First-principles data

At the PBE level, substitutional Sb on the Ge site (Sb<sub>Ge</sub>) (site 1 of 5) in Ge<sub>5</sub>SiN<sub>8</sub> in Pm (1-in-10 replacement) shows a substitution energy of 3.51 eV. At the SevenNet-0 (machine-learned potential) level, substitutional As on the S site (As<sub>S</sub>) (next to 3 Mo) in MoWS<sub>2</sub>Te<sub>2</sub> in P3m1 (1-in-8 replacement) (remark: doubtful: it includes the strain energy of another functional's geometry) shows a substitution energy of 0.73 eV. At the PBEsol level, substitutional Ta on the Zr site (Ta<sub>Zr</sub>) in NiCoZrSi<sub>2</sub> in I-4m2 (1-in-5 replacement) shows a substitution energy of 1.63 eV. According to optB88-vdW, substitutional Fe on the Mn site (Fe<sub>Mn</sub>) in MnS in R-3m (1-in-14 replacement) (remark: doubtful: it includes the strain energy of another functional's geometry) has a substitution energy of 1.03 eV. According to PBE, substitutional As on the Te site (As<sub>Te</sub>) (site 5 of 5) in ZnHg<sub>4</sub>Te<sub>5</sub> in Cm (1-in-15 replacement) has a substitution energy of 0.85 eV. According to PET-OMat-S+D3(BJ) (machine-learned potential), substitutional P on the S site (P<sub>S</sub>) (next to 1 Mo and 2 W) in MoWSSe<sub>3</sub> in Cm (1-in-4 replacement) has a substitution energy of 1.45 eV. According to PBE, substitutional Si on the Ga site (Si<sub>Ga</sub>) (site 2 of 3) in GaInN<sub>2</sub> in Cm (1-in-9 replacement) (remark: doubtful: it includes the strain energy of another functional's geometry) has a substitution energy of -0.69 eV. According to PBEsol, substitutional In on the Ge site (In<sub>Ge</sub>) in GeSi<sub>3</sub> in R-3 (1-in-8 replacement) (remark: doubtful: it includes the strain energy of another functional's geometry) has a substitution energy of 0.46 eV. According to PBE+D3(BJ), Cl substituting for S in 1T-HfS2 in P-3m1 (1 in 18) has a substitution energy of -0.13 eV. According to LDA, substitutional Cl on the S site (Cl<sub>S</sub>) in pyrite-type NiS<sub>2</sub> in Pa-3 (1-in-16 replacement) (remark: doubtful: it includes the strain energy of another functional's geometry) has a substitution energy of 0.35 eV. According to PBEsol, substitutional In on the Ge site (In<sub>Ge</sub>) in Cu<sub>3</sub>Ge in P-6m2 (1-in-9 replacement) has a substitution energy of 0.49 eV. According to PBE+D3(BJ), substitutional Ga on the Ge site (Ga<sub>Ge</sub>) in GeSi<sub>4</sub>C<sub>5</sub> in P3m1 (1-in-4 replacement) (remark: doubtful: it includes the strain energy of another functional's geometry) has a substitution energy of 0.97 eV. At the PBEsol level, Bi substituting for Nb in HfNbO4 in P-4m2 (1 in 4) shows a substitution energy of 1.47 eV. According to PET-MAD-S 1.6 (machine-learned potential), substitutional Si on the As site (Si<sub>As</sub>) (4-fold site) in CuYAs<sub>2</sub> in P4/nmm (1-in-16 replacement) has a substitution energy of 1.17 eV. At the r2SCAN level, Ag substituting for Bi in YPtBi in F-43m (1 in 8) (remark: doubtful) shows a substitution energy of 1.93 eV. At the vdW-DF-cx level, substitutional B on the C site (B<sub>C</sub>) in SiC in I-4m2 (doped at 1 in 27, biaxially strained by +1% in the (001) plane) (remark: doubtful: it includes the strain energy of another functional's geometry) shows a substitution energy of 2.25 eV.